When the dissociative attachment of a free electron to MoO₂ (gas phase, products MoO⁻ and O) is calculated with PBE0-D3(BJ)//ωB97X-D3(BJ) (remark: not checked against measurements; a ground state's spin is unsure), the thermochemical threshold energy at 0 K is 5.24 eV.

We ran r2SCAN+rVV10//rev-vdW-DF2 on the reaction Ru(EtCp)(dmpd)(g) + 14 HCOOH(g) → Ru(s) + 28 CO(g) + 24 H2(g) (dmpd: 2,4-dimethylpentadienyl) (remark: this method missed its lab check, putting depositions too far uphill) and found that its electronic reaction energy is 38.64 eV, its reaction free energy with each gas at 1 bar (200 °C) is 7.93 eV, its reaction free energy with each gas at 1 bar (300 °C) is 2.83 eV and its reaction free energy with each gas at 1 bar (400 °C) is -2.31 eV.